{"formula": "strontium iron niobate (Sr2FeNbO6)", "sg": "P21/c, no. 14", "observed": "Sr2FeNbO6 (cubic double perovskite, Fm-3m): band gap = 2.06 eV", "xc": "HSE", "computed energy band gap [eV]": 3.51}
{"formula": "NaBi2US6", "sg": "R3, no. 146", "xc": "HSE", "computed energy band gap [eV]": 2.08}
{"formula": "Rh6Ga5Si", "sg": "Immm, no. 71", "xc": "r²SCAN", "computed energy band gap [eV]": 0.00}
{"formula": "PdPtSe4", "sg": "P2/m, no. 10", "xc": "HSE", "computed energy band gap [eV]": 0.00}